At the SevenNet-l3i5 (machine-learned potential) level, Rb2Co2NiS4 [Fmmm] (remark: doubtful: it relaxed to a cell whose proportions differ from the given one's by over 8%) shows a volume per atom of 24.0 Å^3/atom.
According to DFT-r2SCAN, Cs6P2Se5S [Cm] has a volume per atom of 37.4 Å^3/atom.